First-principles data

At the HISS level, Ir₂Ru₂EuBaGe₄ [C222] shows a volume per atom of 19.5 Å^3/atom. At the GFN1-xTB (tight binding) level, TiSi₃C₄ [Amm2] (+2% biaxial strain in the (001) plane) shows a volume per atom of 11.5 Å^3/atom. According to HSE12s, AgV₂ [Fmmm] has a volume per atom of 14.5 Å^3/atom. According to PBEsol, Co₃Fe₂Mn [P4/mmm] (-2.4% biaxial strain in the (110) plane) has a volume per atom of 10.8 Å^3/atom. At the SCAN+rVV10 level, AcHgO6I [P312] (+3% biaxial strain in the (0001) plane) shows a volume per atom of 15.8 Å^3/atom. According to B1WC, HfZnN₂ [P3m1] has a volume per atom of 11.8 Å^3/atom. According to HSE12, ZnAg₂Ca₂Sr [C2/m] has a volume per atom of 27.8 Å^3/atom. At the rev-vdW-DF2 level, MgGeN₂ [R3m] (+0.5% uniaxial strain along [0001]) shows a volume per atom of 12.2 Å^3/atom.